Crystal, Space group, Method, Sizes of the largest moments within atomic spheres (V) [μB]
rhombohedral Cs2TlVF6, "R-3m, rhombohedral", hybrid DFT (HSE06), 1.55